{"compound": "K2Co(H2P2O7)2·2H2O", "space_group": "P-1", "method": "r2SCAN+U and HSE06", "electronic permittivity": 2.27, "ionic permittivity": 3.22, "refractive index": 1.51, "birefringence": 0.036, "reflectance below the gap": 0.041, "electronic polarisability [Å³ per formula unit]": 25.3}
{"compound": "NaLiSe", "space_group": "Pnma", "method": "HSE06 hybrid DFT", "electronic permittivity": 4.16, "refractive index": 2.04, "birefringence": 0.013, "reflectance below the gap": 0.117, "electronic polarisability [Å³ per formula unit]": 7.16}
{"compound": "LaRhF6", "space_group": "Fm-3m", "method": "r2SCAN meta-GGA", "remark": "has imaginary modes", "electronic permittivity": 2.37, "ionic permittivity": 2.80, "refractive index": 1.54, "birefringence": 0.000, "reflectance below the gap": 0.045, "electronic polarisability [Å³ per formula unit]": 11.8}
{"compound": "double perovskite NaLaFeWO6", "method": "r2SCAN+U and HSE06", "electronic permittivity": 4.50, "ionic permittivity": 16.2, "refractive index": 2.12, "birefringence": 0.111, "reflectance below the gap": 0.129, "electronic polarisability [Å³ per formula unit]": 15.8}
{"compound": "NaPrTe2", "space_group": "Fd-3m", "method": "r2SCAN and r2SCAN+rVV10", "electronic permittivity": 6.92, "ionic permittivity": 8.69, "refractive index": 2.63, "birefringence": 0.000, "reflectance below the gap": 0.202, "electronic polarisability [Å³ per formula unit]": 21.1}
{"compound": "jarlite-type Na2Sr7Al6F34", "method": "r2SCAN meta-GGA", "electronic permittivity": 2.08, "refractive index": 1.44, "birefringence": 0.008, "reflectance below the gap": 0.033, "electronic polarisability [Å³ per formula unit]": 38.9, "highest polar longitudinal frequency [cm-1]": 715}
{"compound": "CrNb3(PO4)6", "space_group": "R3", "method": "r2SCAN+U and HSE06", "electronic permittivity": 3.16, "ionic permittivity": 7.28, "refractive index": 1.78, "birefringence": 0.032, "reflectance below the gap": 0.078, "electronic polarisability [Å³ per formula unit]": 47.5}
{"compound": "LaSe2F", "space_group": "P-1", "method": "r2SCAN meta-GGA", "electronic permittivity": 6.06, "ionic permittivity": 6.24, "refractive index": 2.46, "birefringence": 0.384, "reflectance below the gap": 0.178, "electronic polarisability [Å³ per formula unit]": 14.4}
{"compound": "Rb2PbO3", "space_group": "Cmc2_1", "method": "r2SCAN meta-GGA", "electronic permittivity": 3.45, "ionic permittivity": 6.06, "refractive index": 1.86, "birefringence": 0.231, "reflectance below the gap": 0.090, "electronic polarisability [Å³ per formula unit]": 13.1}
{"compound": "Sr2ZnPtO6", "space_group": "R-3", "method": "HSE06 hybrid DFT", "electronic permittivity": 11.1, "refractive index": 3.34, "birefringence": 0.197, "reflectance below the gap": 0.290, "electronic polarisability [Å³ per formula unit]": 22.9}
{"compound": "BaFe2(P2O7)2", "space_group": "C2/c", "method": "r2SCAN+U and HSE06", "electronic permittivity": 3.07, "ionic permittivity": 8.02, "refractive index": 1.75, "birefringence": 0.029, "reflectance below the gap": 0.075, "electronic polarisability [Å³ per formula unit]": 25.7}
{"compound": "CaV2O6", "space_group": "C2/c", "method": "r2SCAN meta-GGA", "electronic permittivity": 3.33, "ionic permittivity": 4.10, "refractive index": 1.82, "birefringence": 0.220, "reflectance below the gap": 0.085, "electronic polarisability [Å³ per formula unit]": 15.0}
{"compound": "Ba2Mg(BO3)2", "space_group": "R-3m", "method": "r2SCAN meta-GGA", "electronic permittivity": 3.27, "ionic permittivity": 8.05, "refractive index": 1.81, "birefringence": 0.117, "reflectance below the gap": 0.083, "electronic polarisability [Å³ per formula unit]": 14.1}
{"compound": "Sr2YAlS5", "space_group": "Cmc2_1", "method": "r2SCAN meta-GGA", "electronic permittivity": 4.84, "ionic permittivity": 7.22, "refractive index": 2.20, "birefringence": 0.065, "reflectance below the gap": 0.141, "electronic polarisability [Å³ per formula unit]": 29.0}
{"compound": "Ba3As2P", "space_group": "P-62m", "method": "HSE06 hybrid DFT", "electronic permittivity": 6.93, "refractive index": 2.63, "birefringence": 0.416, "reflectance below the gap": 0.202, "electronic polarisability [Å³ per formula unit]": 33.0}
{"compound": "CaSbAsO6", "space_group": "P-31c", "method": "HSE06 hybrid DFT", "electronic permittivity": 3.25, "refractive index": 1.80, "birefringence": 0.179, "reflectance below the gap": 0.082, "electronic polarisability [Å³ per formula unit]": 11.5}
{"compound": "La3NiGaS7", "space_group": "P6_3", "method": "HSE06 hybrid DFT", "electronic permittivity": 6.29, "refractive index": 2.51, "birefringence": 0.032, "reflectance below the gap": 0.185, "electronic polarisability [Å³ per formula unit]": 41.6}
{"compound": "SrBPO5", "space_group": "P3121", "method": "HSE06 hybrid DFT", "electronic permittivity": 2.66, "refractive index": 1.63, "birefringence": 0.019, "reflectance below the gap": 0.058, "electronic polarisability [Å³ per formula unit]": 7.89}
{"compound": "SnGeTe2", "space_group": "Pnma", "method": "r2SCAN and r2SCAN+rVV10", "remark": "has imaginary modes", "electronic permittivity": 14.9, "refractive index": 3.86, "birefringence": 0.608, "reflectance below the gap": 0.347, "electronic polarisability [Å³ per formula unit]": 26.4, "highest polar longitudinal frequency [cm-1]": 183}
{"compound": "SrMnPF", "space_group": "P4/nmm", "method": "HSE06 hybrid DFT", "electronic permittivity": 5.93, "refractive index": 2.44, "birefringence": 0.596, "reflectance below the gap": 0.175, "electronic polarisability [Å³ per formula unit]": 10.9}
{"compound": "Ag3(NO3)2(N3)", "space_group": "Cmc2_1", "method": "HSE06 hybrid DFT", "electronic permittivity": 3.37, "refractive index": 1.84, "birefringence": 0.453, "reflectance below the gap": 0.087, "electronic polarisability [Å³ per formula unit]": 18.9}
{"compound": "CaVF5", "space_group": "C2/c", "method": "HSE06 hybrid DFT", "electronic permittivity": 2.13, "refractive index": 1.46, "birefringence": 0.044, "reflectance below the gap": 0.035, "electronic polarisability [Å³ per formula unit]": 6.61}
{"compound": "PtSnSe", "space_group": "P213", "method": "r2SCAN meta-GGA", "electronic permittivity": 21.7, "ionic permittivity": 7.35, "refractive index": 4.66, "birefringence": 0.000, "reflectance below the gap": 0.418, "electronic polarisability [Å³ per formula unit]": 13.2}
{"compound": "orthorhombic BaSiO3", "method": "r2SCAN meta-GGA", "electronic permittivity": 2.84, "ionic permittivity": 9.42, "refractive index": 1.69, "birefringence": 0.005, "reflectance below the gap": 0.065, "electronic polarisability [Å³ per formula unit]": 7.30, "expt.": "refractive index 1.67"}
{"compound": "ZnGa2Te2Se2", "space_group": "C2", "method": "HSE06 hybrid DFT", "electronic permittivity": 7.57, "refractive index": 2.75, "birefringence": 0.055, "reflectance below the gap": 0.218, "electronic polarisability [Å³ per formula unit]": 31.0}
{"compound": "AgCrP2Se6", "space_group": "C2", "method": "r2SCAN+rVV10 and PBEsol+U", "electronic permittivity": 12.2, "ionic permittivity": 2.30, "refractive index": 3.49, "birefringence": 1.254, "reflectance below the gap": 0.308, "electronic polarisability [Å³ per formula unit]": 43.9}
{"compound": "CaCoSnO4", "space_group": "Imma", "method": "HSE06 hybrid DFT", "electronic permittivity": 3.52, "refractive index": 1.88, "birefringence": 0.071, "reflectance below the gap": 0.093, "electronic polarisability [Å³ per formula unit]": 10.1}
{"compound": "Na2CuF4", "space_group": "P2_1/c", "method": "HSE06 hybrid DFT", "electronic permittivity": 2.02, "refractive index": 1.42, "birefringence": 0.048, "reflectance below the gap": 0.030, "electronic polarisability [Å³ per formula unit]": 5.07}
{"compound": "orthorhombic FeAlO3", "method": "r2SCAN+U and HSE06", "electronic permittivity": 4.26, "ionic permittivity": 10.1, "refractive index": 2.06, "birefringence": 0.064, "reflectance below the gap": 0.121, "electronic polarisability [Å³ per formula unit]": 6.15}
{"compound": "LiTcO4·3H2O", "space_group": "P6_3mc", "method": "HSE06 hybrid DFT", "electronic permittivity": 2.69, "refractive index": 1.64, "birefringence": 0.069, "reflectance below the gap": 0.059, "electronic polarisability [Å³ per formula unit]": 11.9}
{"compound": "TmWO4Br", "space_group": "P-1", "method": "r2SCAN meta-GGA", "electronic permittivity": 3.63, "ionic permittivity": 5.70, "refractive index": 1.91, "birefringence": 0.083, "reflectance below the gap": 0.097, "electronic polarisability [Å³ per formula unit]": 13.6}
{"compound": "SnGe2Se3", "space_group": "P3m1", "method": "r2SCAN and r2SCAN+rVV10", "electronic permittivity": 27.5, "ionic permittivity": 62.6, "refractive index": 5.25, "birefringence": 0.154, "reflectance below the gap": 0.462, "electronic polarisability [Å³ per formula unit]": 31.2}